Computed values

| compound | space group | case | functional | remark | theoretical band gap [eV] |
|---|---|---|---|---|---|
| rhombohedral Hf₂Te₃ | R3̄ | - | HSE06 | - | 0.0 |
| trigonal Ag₂HfCl₆ | P3̄1m | 2D form, 1 layer | HISS+SOC | - | 4.9 |
| tetragonal PtAg₃Zn₄ | P4/mmm | - | HSE06 | - | 0.0 |
| orthorhombic TiAuAl | Cmcm | - | HSE06 | - | 0.0 |
| tetragonal V₅Cr₄Zn(101) | P4/mmm | 8.6 Å film | HSE06 | - | 0.0 |
| cubic NbMnIrAl | F4̄3m | - | r²SCAN | - | 0.0 |
| tetragonal MnPd₄(001) | I4/m | 5.9 Å film | HSE06 | not the ground state | 0.0 |
| tetragonal TiTaWAl(110) | P4mm | 9.2 Å film | r²SCAN | - | 0.0 |